[HSE06 ΔSCF on r²SCAN geometries] hafnon (HfSiO4), O vacancy neighboring substitutional La on the Hf site, charge +1, atom: Hf with 7 O at 2.03 to 2.40 Å, 2.5 Å from the defect (remark: such values missed their lab check, which had only other elements; the frozen core may make Hf's shifts 10 to 20% too large): Hf 4f binding energy shift with respect to the pristine bulk = 0.52 eV